First-principles data

* ZnGaInO4, lattice O atom given an initial recoil energy, layered Ga/Zn-ordered phase, axes b < a < c, first shell 3 In and 1 Zn, N = 182, 0 K, initial velocity ~3° off [-100], 30° from the nearest neighbour bond, In atom 1.9 Å along the track at 1.1 Å impact parameter, one trajectory, recoil energy 17.2 eV: r2SCAN molecular dynamics (remark: may be off, as a trajectory didn't conserve energy well) minimum In–In distance reached in the cell 2.96 Å, minimum In–O pair separation r_min attained in the simulation box 1.49 Å, minimum In–Zn pair separation r_min attained in the simulation box 2.87 Å, minimum O–O distance reached in the cell 1.29 Å, minimum O–Zn pair separation r_min attained in the simulation box 1.56 Å, minimum Zn–Zn distance reached in the cell 2.64 Å